Crystal & Space group & Theory & Volume per atom [Å3/atom] \\
\hline
Al4GaNPAs3 & Cm, #8 & GFN1-xTB (tight binding) & 19.6 \\